With DFT-r2SCAN, we obtain for Co3Al (space group Pm-3m) a total magnetic moment per atom of 1.14 μ_B/atom. Calculations on rhombohedral F24 In3 Li3 Rh4 (space group No. 148) with DFT-PBEsol yield a mass per unit volume of 5.02 g/cm^3.